Calculated properties

Sc4GeS2 (space group P21/m); r²SCAN; unit-cell parameter a 3.734 Å; unit-cell parameter b 12.18 Å; c lattice constant 6.264 Å
Mo3InS3 (space group P63/m), neutral point defect In_i, 28-atom host supercell; GGA-PBEsol (remark: doubtful); net spin magnetisation per cell 0.139 μ_B; maximum local spin moment 0.018 μ_B
Y2H2ClI3 (space group P3m1), neutral point defect H_i, 32-atom host supercell; HSE06+D3; maximum host-atom displacement 0.343 Å
In2Ga5As5Sb2 (space group Cm), point defect Fe_Ga (site 5 of 5), substitution level 1/15; r²SCAN (remark: doubtful: the moment doesn't fit the electron count, so bands are partly filled on this k-mesh); net spin magnetisation per cell 4 μ_B; maximum local spin moment 3.313 μ_B
ScPS4, freestanding sheet; HSE; E_vac − E_CBM 4.18 eV
Fe3Ga2 (space group R-3m), (10-11) surface, 6.7 Å film; GGA-PBEsol; average nearest-neighbor distance 2.430 Å; slab thickness between the outermost nuclei 5.933 Å; shortest interatomic distance 2.387 Å
Al2Ga4AsP5 (space group P1); HSE (remark: doubtful: it includes the strain energy of another functional's geometry); ΔH_mix relative to Ga6AsP5 (R3) and Al6AsP5 (R3) 1.383 meV/atom
PdAuBi4 (space group P21/c); GGA-PBEsol; average DOS within approximately ±0.4 eV of the Fermi level 0.465 states/eV per atom
La8As3PSe4 (space group R-3m), point defect S_Se (site 1 of 2), substitution level 1/8; r2SCAN+rVV10; average DOS within approximately ±0.4 eV of the Fermi level 0.422 states/eV per atom
Ti3Zn2O (space group P4132), (0 0 1) face, 6.7 Å thick film; HISS; computed band gap Eg 0.00 eV
Ca2Pt3PdAl4 (space group P-4m2), neutral point defect Ca_Al (site 3 of 3), vs. pure elements, 30 atoms/cell; r²SCAN; E_form 1.66 eV
CrGa2Sb2 (space group Ibam), (010) surface, 5.8 Å film; r²SCAN (remark: doubtful); DOS spin polarization near EF -57.19 %